[r2SCAN+rVV10] TiN(111), with a full layer of NH in the places of the next N, bis(cyclopentadienyl)ruthenium adsorbed, 0.93 nm² cell: Δμ per cell on adsorption (positive for positive end outward) = 0.01 e Å, work-function shift on adsorption = -0.03 eV, ZPE correction to E_ads = 0.03 eV, harmonic entropy change of adsorption, ΔS_ads(250 °C, 1 bar) = -164 J/(mol K)
[r2SCAN+rVV10] amorphous Al2O3 with 7.2 OH per nm², bis(acetylacetonato)dioxomolybdenum adsorbed, 2.22 nm² cell (remark: includes a surface proton's move; one patch of a glass that a learned potential made; the slab has a lower form): Δμ per cell on adsorption (positive for positive end outward) = 0.90 e Å, ZPE correction to E_ads = 0.07 eV
[r2SCAN+rVV10] O-Ru(EtCp)*-modified a-HfO₂ (6.7 OH per square nanometre), the chemisorbed product of O-H* + Ru(EtCp)(NC4H4) → O-Ru(EtCp)* + pyrrole, H2 adsorbed, A = 1.19 nm² per cell (remark: one patch of a glass that a learned potential made): Δμ per cell on adsorption (positive for positive end outward) = 0.09 e Å, ZPE correction to E_ads = 0.08 eV
[r2SCAN+rVV10] bare Cu(111) surface, tris(acetylacetonato)ruthenium adsorbed, A = 1.48 nm² per cell (remark: a lower, reacted state exists): Δμ per cell on adsorption (positive for positive end outward) = 1.16 e Å, work-function shift on adsorption = -1.41 eV, ZPE correction to E_ads = -0.07 eV, harmonic entropy change of adsorption, ΔS_ads(250 °C, 1 bar) = -253 J/(mol K)
[r2SCAN+rVV10] amorphous MoO3 with 4.1 OH per nm² (a model of molybdenum's native oxide), carrying the product of O-H* + Ru(C6H6)(chd) → O-Ru(C6H6)(chd·H)*, H2 adsorbed, A = 1.46 nm² per cell (remark: one patch of a glass that a learned potential made; the precursor's own reaction is doubtful): Δμ per cell on adsorption (positive for positive end outward) = -0.01 e Å, ZPE correction to E_ads = 0.08 eV, harmonic entropy change of adsorption, ΔS_ads(250 °C, 1 bar) = -88 J/(mol K)
[r2SCAN+rVV10] Si(100) (2×1) reconstructed surface with every dimer atom capped by one Cl, tetrakis(ethylmethylamido)hafnium adsorbed, A = 1.18 nm² per cell (remark: an electron probably moves on adsorption; crowded by its periodic images): Δμ per cell on adsorption (positive for positive end outward) = 0.10 e Å, ZPE correction to E_ads = 0.02 eV, harmonic entropy change of adsorption, ΔS_ads(250 °C, 1 bar) = -219 J/(mol K)
[r2SCAN+rVV10] bare cubic TaN(100), distorted, bis(dimethylamino)dimethylsilane adsorbed, A = 1.54 nm² per cell (remark: a structure isn't fully relaxed; the ideal slab's distortion is peculiar to this cell): Δμ per cell on adsorption (positive for positive end outward) = 0.47 e Å, work-function shift on adsorption = -0.58 eV, ZPE correction to E_ads = 0.11 eV, harmonic entropy change of adsorption, ΔS_ads(250 °C, 1 bar) = -269 J/(mol K)
[r2SCAN+rVV10] Cu2O(100) with 5.6 bridging OH per nm² (a model of copper's native oxide), carrying the product of CoCp(CO)2 → C7H4CoO2* + H* (by C-H scission), H2 adsorbed, A = 1.43 nm² per cell (remark: the precursor's own reaction is doubtful): Δμ per cell on adsorption (positive for positive end outward) = 0.00 e Å, ZPE correction to E_ads = 0.07 eV, harmonic entropy change of adsorption, ΔS_ads(250 °C, 1 bar) = -80 J/(mol K)